Relaxed structures from a DFT study of Mn substituting for Al at the coincidence interface of Al-terminated θ-CuAl2(001) with Ti(0001)

They can include metastable forms and reference structures, such as a clean host or a free molecule. Learned potentials proposed many of the starting structures, and made any amorphous part.

A periodic cell (Al59Cu30MnTi60, net moment 3.6 μB), relaxed in r2SCAN with the first 33 atoms held:
150
Lattice="6.0007 6.0007 0 -12.0015 6.0007 0 -1.7239 -0.3663 21.6312" pbc="T T T"
Cu -4.832 5.656 0.276
Al -7.832 8.625 0.277
Al -4.163 10.399 0.41
Al -1.536 2.36 0.466
Ti 0.922 6.165 18.392
Ti -7.492 8.605 18.368
Ti -3.84 4.972 18.502
Ti -0.301 1.353 18.566
Ti -6.139 2.636 18.611
Ti 3.599 5.186 18.623
Ti -8.747 3.722 18.656
Ti -0.957 4.064 18.813
Ti -9.323 6.45 18.86
Ti -4.796 7.582 18.874
Ti 1.766 3.114 19.14
Ti -6.548 5.341 19.232
Ti -2.065 6.854 19.246
Ti -3.009 1.9 19.301
Ti -5.499 10.45 19.293
Cu -2.578 4.207 20.701
Cu 0.561 7.338 20.675
Cu -8.02 9.751 20.707
Al -4.906 3.702 20.839
Cu -11.01 6.674 20.825
Al 1.985 5.353 20.946
Al -6.831 7.6 20.859
Al -1.377 0.163 21.082
Al -0.518 2.738 21.098
Al -9.131 5.097 21.092
Al -7.426 2.849 21.201
Al -4.099 6.186 21.247
Cu -3.94 8.69 21.194
Al -0.828 5.589 21.53
Cu -3.816 7.809 1.308
Cu -6.865 10.857 1.301
Cu -0.994 4.829 1.387
Cu 2.058 7.748 1.383
Cu -10.008 7.785 1.394
Cu -6.716 4.518 1.484
Al -7.88 6.682 2.373
Al -5.968 8.689 2.45
Al 0.055 2.768 2.636
Al -2.992 3.806 2.583
Al 3.043 3.832 2.572
Al 1.094 5.742 2.644
Al -1.935 6.806 2.588
Al 4.127 6.768 2.629
Al -2.812 9.742 2.602
Al -10.806 5.701 2.664
Al -4.88 5.791 2.723
Al 0.053 8.612 2.723
Cu -6.873 10.734 3.718
Cu -3.886 1.765 3.786
Cu -6.911 4.789 3.844
Cu -0.945 4.782 3.766
Cu -9.884 7.754 3.773
Cu -3.941 7.841 3.768
Al 3.051 5.678 4.926
Al -3.007 5.772 4.94
Al -7.861 8.727 4.939
Al 0.05 0.799 4.958
Al -1.851 2.727 4.955
Al -4.85 3.826 5.001
Al 1.131 3.837 4.955
Al -8.922 5.743 5.01
Al 0.03 6.841 4.978
Al -5.978 6.857 5.007
Al -1.876 8.743 5.035
Al -4.858 9.849 4.968
Cu -0.954 4.807 6.132
Cu -6.88 10.748 6.15
Cu -3.889 1.755 6.17
Cu -6.887 4.769 6.247
Cu -9.922 7.778 6.176
Cu -3.932 7.855 6.19
Al -1.812 0.766 7.19
Al -5.899 2.657 7.343
Al -0.004 2.783 7.264
Al 3.142 3.742 7.336
Al -3.062 3.897 7.292
Al 1.183 5.621 7.258
Al -4.915 5.882 7.339
Al -1.968 6.838 7.301
Al -10.855 5.742 7.387
Al -7.845 6.84 7.368
Al -5.927 8.771 7.423
Al -2.848 9.822 7.496
Cu -1.057 4.937 8.526
Cu -3.7 1.598 8.551
Cu -10.004 7.803 8.617
Cu -6.693 4.678 8.736
Cu -3.856 7.858 8.706
Cu -6.865 10.792 8.676
Al -0.466 1.182 9.488
Mn -3.665 5.466 9.611
Al -1.476 8.259 9.576
Al 2.96 5.23 9.675
Al -8.777 5.798 9.71
Al -4.721 10.022 9.676
Al -2.245 3.223 9.81
Al 0.608 3.643 9.781
Al 0.555 6.433 9.764
Al -7.921 8.671 9.764
Al -5.898 6.841 9.862
Al -4.972 3.176 9.996
Ti -1.606 5.584 11.234
Ti -10.337 7.671 11.385
Ti -3.258 1.218 11.461
Ti -7.007 4.318 11.53
Ti -3.304 8.109 11.486
Ti -6.686 11.593 11.574
Ti -7.775 6.986 11.93
Ti -5.972 8.935 11.852
Ti 1.125 4.977 11.99
Ti -0.856 2.505 12.06
Ti -3.492 3.883 12.135
Ti -9.745 4.842 12.15
Ti -0.029 7.612 12.13
Ti -4.806 6.098 12.319
Ti -8.526 9.642 12.327
Ti -2.124 6.992 13.877
Ti -1.003 4.534 13.964
Ti 3.79 5.71 13.981
Ti -9.447 6.843 14.05
Ti -3.16 2.232 14.126
Ti 1.434 3.31 14.099
Ti -5.626 3.413 14.052
Ti -6.849 5.769 14.143
Ti -4.542 8.118 14.126
Ti -5.734 10.575 14.082
Ti -8.35 3.615 14.249
Ti 1.174 6.052 14.447
Ti -0.081 1.185 14.465
Ti -7.229 8.373 14.504
Ti -3.593 4.896 14.718
Ti -0.318 7.559 16.031
Ti -8.697 9.935 16.114
Ti -9.856 5.045 16.233
Ti -1.463 2.756 16.34
Ti -5.114 6.347 16.372
Ti -3.021 0.6 16.506
Ti -6.68 4.167 16.571
Ti 0.717 4.218 16.622
Ti -1.743 5.421 16.634
Ti -7.74 6.601 16.635
Ti -10.234 7.711 16.609
Ti -5.422 8.99 16.631
Ti -4.164 2.999 16.704
Ti -12.515 5.411 16.667
Ti -2.928 7.878 16.669

A periodic cell (Al59Cu30MnTi60, net moment 3.2 μB), relaxed in r2SCAN with the first 33 atoms held:
150
Lattice="6.0007 6.0007 0 -12.0015 6.0007 0 -1.7239 -0.3663 21.6312" pbc="T T T"
Cu -4.832 5.656 0.276
Al -7.832 8.625 0.277
Al -4.163 10.399 0.41
Al -1.536 2.36 0.466
Ti 0.922 6.165 18.392
Ti -7.492 8.605 18.368
Ti -3.84 4.972 18.502
Ti -0.301 1.353 18.566
Ti -6.139 2.636 18.611
Ti 3.599 5.186 18.623
Ti -8.747 3.722 18.656
Ti -0.957 4.064 18.813
Ti -9.323 6.45 18.86
Ti -4.796 7.582 18.874
Ti 1.766 3.114 19.14
Ti -6.548 5.341 19.232
Ti -2.065 6.854 19.246
Ti -3.009 1.9 19.301
Ti -5.499 10.45 19.293
Cu -2.578 4.207 20.701
Cu 0.561 7.338 20.675
Cu -8.02 9.751 20.707
Al -4.906 3.702 20.839
Cu -11.01 6.674 20.825
Al 1.985 5.353 20.946
Al -6.831 7.6 20.859
Al -1.377 0.163 21.082
Al -0.518 2.738 21.098
Al -9.131 5.097 21.092
Al -7.426 2.849 21.201
Al -4.099 6.186 21.247
Cu -3.94 8.69 21.194
Al -0.828 5.589 21.53
Cu -3.824 7.81 1.306
Cu -6.882 10.854 1.298
Cu -1.008 4.827 1.386
Cu -10.02 7.785 1.389
Cu 2.039 7.757 1.378
Cu -6.737 4.511 1.485
Al -7.9 6.68 2.375
Al -5.986 8.687 2.447
Al 0.038 2.771 2.637
Al -3.006 3.807 2.577
Al 3.012 3.842 2.56
Al 1.067 5.748 2.646
Al -1.96 6.797 2.589
Al 4.108 6.767 2.619
Al -2.848 9.747 2.615
Al -10.832 5.712 2.655
Al -4.909 5.782 2.723
Al 0.03 8.606 2.721
Cu -6.895 10.734 3.712
Cu -3.901 1.767 3.779
Cu -6.94 4.779 3.847
Cu -0.967 4.78 3.772
Cu -9.908 7.761 3.768
Cu -3.972 7.829 3.762
Al 3.034 5.684 4.925
Al -3.042 5.758 4.94
Al -7.897 8.739 4.931
Al 0.031 0.803 4.951
Al -1.869 2.73 4.955
Al -4.887 3.811 5.002
Al 1.109 3.841 4.956
Al -8.957 5.743 5.001
Al -6.025 6.856 5
Al 0.009 6.853 4.98
Al -1.917 8.742 5.031
Al -4.882 9.839 4.963
Cu -0.977 4.821 6.146
Cu -6.895 10.754 6.14
Cu -3.909 1.754 6.161
Cu -6.928 4.77 6.246
Cu -9.95 7.779 6.173
Cu -3.994 7.833 6.181
Al -1.819 0.785 7.182
Al -1.972 6.909 7.218
Al -0.024 2.807 7.274
Al 3.123 3.743 7.332
Al -3.058 3.888 7.276
Al 1.176 5.654 7.256
Al -5.912 2.678 7.361
Al -10.839 5.721 7.378
Al -4.967 5.832 7.363
Al -7.895 6.82 7.373
Al -5.986 8.751 7.414
Al -2.844 9.729 7.567
Cu -3.694 1.669 8.552
Cu -1.065 5.067 8.553
Cu -10.028 7.831 8.617
Cu -6.885 10.807 8.636
Cu -6.819 4.631 8.728
Cu -3.98 7.84 8.695
Al -0.444 1.178 9.493
Mn -1.406 8.047 9.511
Al 2.969 5.259 9.648
Al -3.43 5.68 9.655
Al -8.855 5.819 9.709
Al -4.766 10.027 9.671
Al -2.207 3.264 9.793
Al 0.601 3.689 9.786
Al 0.609 6.449 9.812
Al -5.997 6.745 9.833
Al -7.919 8.7 9.793
Al -5.03 3.216 9.992
Ti -3.216 1.273 11.431
Ti -1.421 5.537 11.376
Ti -10.331 7.703 11.398
Ti -3.115 8.117 11.405
Ti -7.08 4.255 11.492
Ti -6.728 11.521 11.534
Ti -5.884 8.831 11.843
Ti -7.796 6.944 11.92
Ti 1.307 4.968 11.979
Ti -0.834 2.518 12.06
Ti -3.481 3.924 12.102
Ti -9.82 4.908 12.157
Ti 0.041 7.59 12.178
Ti -4.788 6.116 12.321
Ti -8.437 9.576 12.39
Ti -2.078 7.002 13.907
Ti -5.598 3.43 14.038
Ti -0.964 4.525 14.01
Ti 3.801 5.718 13.985
Ti -3.138 2.241 14.122
Ti 1.47 3.305 14.115
Ti -6.819 5.774 14.141
Ti -9.4 6.855 14.086
Ti -4.486 8.126 14.136
Ti -5.742 10.555 14.077
Ti -8.323 3.64 14.155
Ti -0.052 1.172 14.426
Ti 1.184 6.059 14.43
Ti -7.161 8.345 14.525
Ti -3.566 4.909 14.696
Ti -0.28 7.565 16.018
Ti -8.662 9.928 16.101
Ti -9.835 5.031 16.2
Ti -1.435 2.75 16.327
Ti -5.086 6.351 16.361
Ti -3.009 0.599 16.509
Ti -6.668 4.165 16.563
Ti 0.742 4.223 16.628
Ti -1.725 5.429 16.639
Ti -7.719 6.591 16.646
Ti -10.22 7.707 16.619
Ti -5.4 8.994 16.646
Ti -4.142 3.01 16.699
Ti -12.497 5.416 16.672
Ti -2.9 7.899 16.674

A periodic cell (Al59Cu30MnTi60, net moment 0.9 μB), relaxed in r2SCAN with the first 33 atoms held:
150
Lattice="6.0007 6.0007 0 -12.0015 6.0007 0 -1.7239 -0.3663 21.6312" pbc="T T T"
Cu -4.832 5.656 0.276
Al -7.832 8.625 0.277
Al -4.163 10.399 0.41
Al -1.536 2.36 0.466
Ti 0.922 6.165 18.392
Ti -7.492 8.605 18.368
Ti -3.84 4.972 18.502
Ti -0.301 1.353 18.566
Ti -6.139 2.636 18.611
Ti 3.599 5.186 18.623
Ti -8.747 3.722 18.656
Ti -0.957 4.064 18.813
Ti -9.323 6.45 18.86
Ti -4.796 7.582 18.874
Ti 1.766 3.114 19.14
Ti -6.548 5.341 19.232
Ti -2.065 6.854 19.246
Ti -3.009 1.9 19.301
Ti -5.499 10.45 19.293
Cu -2.578 4.207 20.701
Cu 0.561 7.338 20.675
Cu -8.02 9.751 20.707
Al -4.906 3.702 20.839
Cu -11.01 6.674 20.825
Al 1.985 5.353 20.946
Al -6.831 7.6 20.859
Al -1.377 0.163 21.082
Al -0.518 2.738 21.098
Al -9.131 5.097 21.092
Al -7.426 2.849 21.201
Al -4.099 6.186 21.247
Cu -3.94 8.69 21.194
Al -0.828 5.589 21.53
Cu -3.814 7.807 1.308
Cu -6.86 10.85 1.302
Cu -0.973 4.816 1.385
Cu -10.005 7.784 1.389
Cu 2.05 7.757 1.379
Cu -6.716 4.516 1.49
Al -7.876 6.673 2.373
Al -5.966 8.68 2.454
Al 0.056 2.761 2.64
Al -2.983 3.809 2.573
Al 3.044 3.835 2.565
Al 1.102 5.738 2.642
Al -1.937 6.791 2.575
Al 4.125 6.759 2.617
Al -2.819 9.743 2.605
Al -10.804 5.705 2.658
Al -4.883 5.784 2.724
Al 0.043 8.603 2.725
Cu -6.865 10.732 3.717
Cu -3.879 1.766 3.776
Cu -0.935 4.782 3.764
Cu -9.877 7.756 3.765
Cu -3.936 7.83 3.768
Cu -6.91 4.778 3.855
Al -1.839 2.728 4.94
Al -3.012 5.748 4.926
Al 3.056 5.683 4.933
Al -7.861 8.733 4.932
Al 0.066 0.803 4.952
Al -4.853 3.811 4.998
Al 1.142 3.848 4.959
Al -8.921 5.745 5.008
Al 0.051 6.839 4.978
Al -5.981 6.855 5.014
Al -1.868 8.74 5.028
Al -4.844 9.838 4.967
Cu -0.946 4.808 6.136
Cu -6.863 10.752 6.136
Cu -3.873 1.748 6.156
Cu -9.909 7.779 6.163
Cu -3.934 7.833 6.189
Cu -6.886 4.764 6.258
Al -1.783 0.79 7.169
Al -1.887 6.904 7.182
Al 0.016 2.796 7.255
Al 3.139 3.751 7.317
Al -3.017 3.885 7.28
Al 1.17 5.675 7.331
Al -5.838 2.695 7.382
Al -10.85 5.758 7.398
Al -4.918 5.834 7.37
Al -7.852 6.832 7.383
Al -5.939 8.752 7.409
Al -2.862 9.798 7.511
Cu -3.634 1.701 8.54
Cu -1.074 5.035 8.531
Cu -9.993 7.842 8.614
Cu -6.874 10.81 8.623
Cu -6.798 4.682 8.739
Cu -3.867 7.829 8.68
Al -0.427 1.19 9.485
Al 2.976 5.334 9.601
Al -1.4 8.057 9.57
Al 0.631 3.73 9.745
Al -3.441 5.659 9.715
Al -8.909 5.782 9.675
Al -4.805 9.949 9.692
Al -2.181 3.275 9.804
Mn 0.662 6.427 9.831
Al -5.943 6.846 9.828
Al -7.927 8.772 9.812
Al -4.965 3.241 9.955
Ti -1.294 5.493 11.336
Ti -3.258 1.31 11.41
Ti -10.332 7.707 11.373
Ti -7.097 4.26 11.482
Ti -3.246 8.124 11.493
Ti -6.772 11.529 11.517
Ti 1.36 4.974 11.928
Ti -7.825 6.912 11.88
Ti -5.965 8.839 11.904
Ti -0.823 2.517 12.055
Ti -3.462 3.96 12.116
Ti -9.838 4.872 12.143
Ti 0.009 7.71 12.092
Ti -4.865 6.132 12.36
Ti -8.469 9.551 12.422
Ti -2.09 6.99 13.885
Ti -1.004 4.513 14.006
Ti 3.772 5.714 13.986
Ti -3.151 2.243 14.096
Ti 1.431 3.321 14.117
Ti -5.613 3.425 14.062
Ti -6.867 5.769 14.146
Ti -9.442 6.862 14.061
Ti -5.768 10.57 14.078
Ti -8.346 3.626 14.169
Ti -4.504 8.127 14.164
Ti 1.144 6.084 14.382
Ti -0.089 1.187 14.457
Ti -7.188 8.341 14.547
Ti -3.599 4.919 14.708
Ti -0.298 7.552 16.028
Ti -8.686 9.93 16.109
Ti -9.853 5.037 16.201
Ti -1.463 2.75 16.348
Ti -5.118 6.351 16.369
Ti -3.032 0.596 16.493
Ti -6.689 4.161 16.571
Ti 0.718 4.233 16.615
Ti -1.746 5.427 16.633
Ti -7.743 6.59 16.644
Ti -10.237 7.713 16.618
Ti -4.163 3.011 16.692
Ti -12.516 5.415 16.669
Ti -2.918 7.895 16.675
Ti -5.413 8.999 16.656

A periodic cell (Al59Cu30MnTi60, net moment 6.9 μB), relaxed in r2SCAN with the first 33 atoms held:
150
Lattice="6.0007 6.0007 0 -12.0015 6.0007 0 -1.7239 -0.3663 21.6312" pbc="T T T"
Cu -4.832 5.656 0.276
Al -7.832 8.625 0.277
Al -4.163 10.399 0.41
Al -1.536 2.36 0.466
Ti 0.922 6.165 18.392
Ti -7.492 8.605 18.368
Ti -3.84 4.972 18.502
Ti -0.301 1.353 18.566
Ti -6.139 2.636 18.611
Ti 3.599 5.186 18.623
Ti -8.747 3.722 18.656
Ti -0.957 4.064 18.813
Ti -9.323 6.45 18.86
Ti -4.796 7.582 18.874
Ti 1.766 3.114 19.14
Ti -6.548 5.341 19.232
Ti -2.065 6.854 19.246
Ti -3.009 1.9 19.301
Ti -5.499 10.45 19.293
Cu -2.578 4.207 20.701
Cu 0.561 7.338 20.675
Cu -8.02 9.751 20.707
Al -4.906 3.702 20.839
Cu -11.01 6.674 20.825
Al 1.985 5.353 20.946
Al -6.831 7.6 20.859
Al -1.377 0.163 21.082
Al -0.518 2.738 21.098
Al -9.131 5.097 21.092
Al -7.426 2.849 21.201
Al -4.099 6.186 21.247
Cu -3.94 8.69 21.194
Al -0.828 5.589 21.53
Cu -3.826 7.81 1.311
Cu -6.857 10.841 1.309
Cu -0.987 4.823 1.386
Cu 2.061 7.743 1.38
Cu -10.006 7.784 1.392
Cu -6.717 4.515 1.485
Al -7.893 6.667 2.374
Al -5.984 8.669 2.475
Al 0.059 2.764 2.635
Al -2.993 3.812 2.576
Al 3.057 3.819 2.584
Al 1.106 5.727 2.641
Al -1.946 6.795 2.579
Al 4.135 6.754 2.621
Al -2.819 9.74 2.604
Al -10.797 5.701 2.67
Al -4.896 5.791 2.728
Al 0.047 8.598 2.709
Cu -6.86 10.719 3.728
Cu -3.876 1.761 3.773
Cu -6.914 4.776 3.845
Cu -0.938 4.783 3.763
Cu -9.881 7.753 3.774
Cu -3.953 7.833 3.772
Al -1.836 2.727 4.938
Al 1.134 3.844 4.949
Al 3.069 5.673 4.924
Al -3.013 5.762 4.927
Al 0.066 0.809 4.953
Al -4.843 3.81 4.976
Al -5.994 6.85 5.03
Al 0.048 6.846 4.961
Al -7.862 8.717 4.97
Al -1.866 8.743 5.011
Al -4.818 9.867 4.974
Al -8.888 5.782 5.062
Cu -3.865 1.744 6.15
Cu -0.951 4.825 6.132
Cu -6.844 10.769 6.147
Cu -6.849 4.739 6.244
Cu -9.939 7.817 6.181
Cu -3.917 7.855 6.187
Al -1.788 0.783 7.175
Al 1.222 5.634 7.248
Al -1.887 6.91 7.197
Al -0.007 2.82 7.28
Al 3.182 3.725 7.344
Al -3.037 3.893 7.259
Al -5.836 2.684 7.355
Al -10.824 5.788 7.405
Al -4.94 5.869 7.364
Mn -7.821 6.847 7.45
Al -5.931 8.762 7.407
Al -2.849 9.85 7.471
Cu -3.662 1.658 8.539
Cu -1.039 5.017 8.522
Cu -10.041 7.863 8.647
Cu -6.839 10.822 8.644
Cu -6.757 4.639 8.741
Cu -3.846 7.853 8.669
Al -0.463 1.194 9.498
Al -1.451 8.181 9.556
Al 2.999 5.25 9.652
Al -3.482 5.64 9.655
Al -8.88 5.762 9.667
Al -4.774 9.947 9.696
Al -2.198 3.271 9.787
Al 0.608 3.692 9.809
Al 0.622 6.452 9.764
Al -5.956 6.836 9.803
Al -7.895 8.698 9.752
Al -4.96 3.242 9.967
Ti -1.416 5.536 11.328
Ti -3.228 1.284 11.405
Ti -10.353 7.669 11.403
Ti -7.058 4.268 11.509
Ti -3.261 8.082 11.489
Ti -6.706 11.55 11.547
Ti -7.825 6.918 11.873
Ti -5.958 8.841 11.898
Ti 1.282 5.015 11.99
Ti -0.85 2.543 12.067
Ti -3.461 3.951 12.099
Ti 0.002 7.64 12.124
Ti -9.805 4.839 12.151
Ti -4.894 6.116 12.343
Ti -8.491 9.587 12.342
Ti -2.093 6.993 13.893
Ti -5.609 3.426 14.046
Ti -0.985 4.533 13.999
Ti 3.778 5.707 13.973
Ti -3.153 2.237 14.103
Ti 1.443 3.315 14.104
Ti -6.871 5.769 14.146
Ti -9.447 6.849 14.052
Ti -5.755 10.564 14.081
Ti -8.348 3.618 14.195
Ti -4.518 8.116 14.153
Ti -0.087 1.184 14.441
Ti 1.161 6.078 14.429
Ti -7.211 8.353 14.509
Ti -3.585 4.91 14.697
Ti -0.301 7.56 16.032
Ti -8.683 9.932 16.11
Ti -9.851 5.037 16.211
Ti -1.454 2.755 16.334
Ti -5.114 6.345 16.367
Ti -3.019 0.6 16.5
Ti -6.685 4.164 16.57
Ti 0.726 4.227 16.623
Ti -1.742 5.424 16.633
Ti -7.74 6.598 16.637
Ti -10.237 7.711 16.608
Ti -5.42 8.993 16.645
Ti -4.158 3.009 16.69
Ti -12.51 5.416 16.666
Ti -2.922 7.89 16.674

A periodic cell (Al59Cu30MnTi60, net moment 2.7 μB), relaxed in r2SCAN with the first 33 atoms held:
150
Lattice="6.0007 6.0007 0 -12.0015 6.0007 0 -1.7239 -0.3663 21.6312" pbc="T T T"
Cu -4.832 5.656 0.276
Al -7.832 8.625 0.277
Al -4.163 10.399 0.41
Al -1.536 2.36 0.466
Ti 0.922 6.165 18.392
Ti -7.492 8.605 18.368
Ti -3.84 4.972 18.502
Ti -0.301 1.353 18.566
Ti -6.139 2.636 18.611
Ti 3.599 5.186 18.623
Ti -8.747 3.722 18.656
Ti -0.957 4.064 18.813
Ti -9.323 6.45 18.86
Ti -4.796 7.582 18.874
Ti 1.766 3.114 19.14
Ti -6.548 5.341 19.232
Ti -2.065 6.854 19.246
Ti -3.009 1.9 19.301
Ti -5.499 10.45 19.293
Cu -2.578 4.207 20.701
Cu 0.561 7.338 20.675
Cu -8.02 9.751 20.707
Al -4.906 3.702 20.839
Cu -11.01 6.674 20.825
Al 1.985 5.353 20.946
Al -6.831 7.6 20.859
Al -1.377 0.163 21.082
Al -0.518 2.738 21.098
Al -9.131 5.097 21.092
Al -7.426 2.849 21.201
Al -4.099 6.186 21.247
Cu -3.94 8.69 21.194
Al -0.828 5.589 21.53
Cu -3.823 7.802 1.306
Cu -6.874 10.859 1.31
Cu -1.019 4.838 1.378
Cu 2.085 7.703 1.39
Cu -10.01 7.765 1.389
Cu -6.723 4.508 1.485
Al -7.88 6.674 2.382
Al -5.975 8.682 2.449
Al 0.082 2.805 2.615
Al -2.979 3.773 2.595
Al 3.032 3.814 2.579
Al 1.087 5.713 2.648
Al -1.939 6.81 2.585
Al -2.831 9.736 2.604
Al -1.835 0.79 2.668
Al -10.822 5.692 2.676
Al -4.875 5.751 2.722
Al 0.068 8.599 2.705
Cu -6.883 10.727 3.728
Cu -3.878 1.737 3.791
Cu -6.918 4.765 3.843
Cu -0.954 4.784 3.759
Cu -9.89 7.734 3.768
Cu -3.958 7.817 3.76
Al 3.009 5.62 4.932
Al -3.032 5.752 4.923
Al -7.882 8.701 4.937
Al 0.034 0.81 4.99
Al -1.837 2.723 4.965
Al -4.855 3.788 4.99
Al 1.07 3.776 5.018
Al -8.938 5.713 4.997
Al -5.993 6.834 4.994
Al 0.018 6.833 4.963
Al -1.898 8.727 5.009
Al -4.88 9.821 4.976
Cu -1.006 4.842 6.131
Cu -6.917 10.702 6.149
Cu -3.907 1.699 6.161
Cu -6.894 4.736 6.238
Cu -9.914 7.722 6.168
Cu -3.964 7.823 6.188
Al -1.849 0.699 7.216
Al -1.933 6.904 7.211
Mn -0.096 2.723 7.274
Al 3.091 3.697 7.347
Al -3.024 3.834 7.269
Al 1.135 5.577 7.27
Al -4.928 5.812 7.348
Al -5.87 2.67 7.355
Al -10.93 5.75 7.393
Al -7.863 6.792 7.368
Al -5.966 8.725 7.42
Al -2.906 9.809 7.463
Cu -3.713 1.626 8.546
Cu -1.093 5.02 8.545
Cu -10.002 7.756 8.612
Cu -6.796 4.638 8.703
Cu -3.909 7.828 8.694
Cu -6.888 10.73 8.68
Al -0.421 1.152 9.476
Al -1.485 8.198 9.559
Al 0.643 3.662 9.694
Al 2.985 5.276 9.666
Al -3.475 5.614 9.651
Al -8.816 5.785 9.709
Al -4.733 10.003 9.664
Al -2.182 3.213 9.776
Al 0.577 6.443 9.773
Al -5.982 6.783 9.827
Al -7.966 8.665 9.775
Al -4.979 3.236 9.955
Ti -3.269 1.27 11.448
Ti -1.446 5.533 11.361
Ti -10.338 7.679 11.399
Ti -7.05 4.296 11.51
Ti -3.262 8.108 11.52
Ti -6.701 11.596 11.583
Ti -5.956 8.886 11.819
Ti 1.224 4.943 11.943
Ti -7.786 6.959 11.924
Ti -0.839 2.533 12.066
Ti -3.474 3.93 12.085
Ti -9.789 4.853 12.148
Ti -0.025 7.638 12.125
Ti -4.869 6.114 12.347
Ti -8.486 9.628 12.355
Ti -2.101 6.998 13.911
Ti -5.608 3.421 14.042
Ti -0.977 4.527 14.006
Ti 3.79 5.724 13.989
Ti -3.147 2.248 14.123
Ti 1.458 3.316 14.11
Ti -9.442 6.849 14.059
Ti -4.53 8.123 14.132
Ti -5.751 10.566 14.078
Ti -8.351 3.617 14.212
Ti -6.863 5.76 14.163
Ti 1.175 6.075 14.377
Ti -0.078 1.19 14.451
Ti -7.211 8.355 14.507
Ti -3.578 4.906 14.689
Ti -0.291 7.556 16.02
Ti -8.682 9.934 16.112
Ti -9.851 5.043 16.219
Ti -1.454 2.754 16.342
Ti -5.103 6.348 16.36
Ti -3.028 0.601 16.504
Ti -6.681 4.163 16.574
Ti 0.724 4.235 16.615
Ti -1.74 5.425 16.634
Ti -7.734 6.599 16.642
Ti -10.233 7.715 16.613
Ti -5.418 8.993 16.635
Ti -4.158 3.015 16.691
Ti -12.512 5.416 16.668
Ti -2.916 7.887 16.675

A periodic cell (Al59Cu30MnTi60, net moment 0.9 μB), relaxed in r2SCAN with the first 33 atoms held:
150
Lattice="6.0007 6.0007 0 -12.0015 6.0007 0 -1.7239 -0.3663 21.6312" pbc="T T T"
Cu -4.832 5.656 0.276
Al -7.832 8.625 0.277
Al -4.163 10.399 0.41
Al -1.536 2.36 0.466
Ti 0.922 6.165 18.392
Ti -7.492 8.605 18.368
Ti -3.84 4.972 18.502
Ti -0.301 1.353 18.566
Ti -6.139 2.636 18.611
Ti 3.599 5.186 18.623
Ti -8.747 3.722 18.656
Ti -0.957 4.064 18.813
Ti -9.323 6.45 18.86
Ti -4.796 7.582 18.874
Ti 1.766 3.114 19.14
Ti -6.548 5.341 19.232
Ti -2.065 6.854 19.246
Ti -3.009 1.9 19.301
Ti -5.499 10.45 19.293
Cu -2.578 4.207 20.701
Cu 0.561 7.338 20.675
Cu -8.02 9.751 20.707
Al -4.906 3.702 20.839
Cu -11.01 6.674 20.825
Al 1.985 5.353 20.946
Al -6.831 7.6 20.859
Al -1.377 0.163 21.082
Al -0.518 2.738 21.098
Al -9.131 5.097 21.092
Al -7.426 2.849 21.201
Al -4.099 6.186 21.247
Cu -3.94 8.69 21.194
Al -0.828 5.589 21.53
Cu -3.818 7.801 1.309
Cu -6.867 10.845 1.306
Cu -0.993 4.822 1.389
Cu 2.064 7.73 1.385
Cu -10.011 7.775 1.391
Cu -6.719 4.511 1.485
Al -7.886 6.674 2.378
Al -5.971 8.676 2.458
Al 0.058 2.768 2.638
Al -2.983 3.791 2.584
Al 3.035 3.823 2.575
Al 1.09 5.729 2.646
Al -1.937 6.795 2.591
Al 4.133 6.757 2.636
Al -2.824 9.732 2.606
Al -10.815 5.691 2.668
Al -4.882 5.77 2.725
Al 0.05 8.599 2.716
Cu -6.878 10.717 3.727
Cu -3.884 1.752 3.788
Cu -6.919 4.777 3.844
Cu -0.945 4.774 3.775
Cu -9.888 7.741 3.77
Cu -3.949 7.82 3.77
Al 3.062 5.671 4.949
Al -3.012 5.758 4.947
Al 0.053 0.777 4.97
Al -1.837 2.71 4.953
Al -4.857 3.814 4.99
Al 1.134 3.832 4.96
Al -8.942 5.728 5.01
Al 0.03 6.843 4.975
Al -5.981 6.856 5.01
Al -7.872 8.729 4.953
Al -1.89 8.737 5.028
Al -4.873 9.815 4.985
Cu -0.952 4.808 6.144
Cu -3.881 1.746 6.163
Cu -6.89 4.769 6.239
Cu -9.928 7.78 6.169
Cu -3.937 7.824 6.206
Cu -6.878 10.741 6.175
Al -1.826 0.736 7.253
Al -0.014 2.771 7.273
Al -3.035 3.872 7.276
Al 1.194 5.64 7.265
Al -7.807 6.89 7.32
Al -1.916 6.885 7.257
Al -5.876 2.691 7.36
Al 3.147 3.756 7.352
Al -10.859 5.728 7.364
Al -4.913 5.84 7.359
Al -2.908 9.832 7.425
Al -5.869 8.818 7.541
Cu -1.029 4.966 8.533
Cu -3.72 1.68 8.55
Cu -10.003 7.796 8.595
Cu -6.814 4.666 8.687
Cu -3.881 7.858 8.754
Cu -6.828 10.773 8.764
Al -0.366 1.163 9.497
Al -1.492 8.254 9.575
Mn -4.448 10.238 9.632
Al 3.004 5.323 9.664
Al -3.444 5.635 9.661
Al -2.186 3.227 9.791
Al 0.68 3.678 9.77
Al -8.661 5.996 9.754
Al 0.573 6.473 9.765
Al -5.966 6.786 9.813
Al -7.978 8.693 9.768
Al -4.995 3.298 9.969
Ti -3.296 1.33 11.434
Ti -1.397 5.505 11.359
Ti -10.29 7.681 11.396
Ti -7.09 4.384 11.495
Ti -5.816 9.073 11.523
Ti -3.211 8.087 11.576
Ti -6.724 11.694 11.647
Ti 1.302 4.994 11.962
Ti -7.588 7.125 11.989
Ti -0.82 2.55 12.076
Ti -3.467 3.966 12.089
Ti -0.078 7.667 12.114
Ti -9.72 4.919 12.178
Ti -4.901 6.124 12.35
Ti -8.399 9.664 12.359
Ti -2.128 6.974 13.938
Ti -5.616 3.41 14.033
Ti -0.977 4.524 14.015
Ti 3.793 5.75 14.017
Ti -3.152 2.254 14.113
Ti 1.483 3.342 14.098
Ti -9.397 6.888 14.053
Ti -4.577 8.138 14.074
Ti -5.754 10.583 14.061
Ti -8.367 3.575 14.248
Ti -6.877 5.73 14.196
Ti 1.153 6.095 14.391
Ti -0.042 1.207 14.466
Ti -7.198 8.354 14.541
Ti -3.599 4.902 14.695
Ti -0.306 7.559 16.026
Ti -8.674 9.943 16.118
Ti -9.851 5.065 16.204
Ti -1.454 2.751 16.342
Ti -5.1 6.364 16.352
Ti -3.029 0.606 16.512
Ti -6.671 4.165 16.575
Ti 0.726 4.238 16.611
Ti -1.743 5.421 16.639
Ti -10.22 7.728 16.615
Ti -5.405 9.006 16.623
Ti -4.159 3.011 16.69
Ti -12.509 5.424 16.667
Ti -7.729 6.596 16.663
Ti -2.918 7.88 16.676
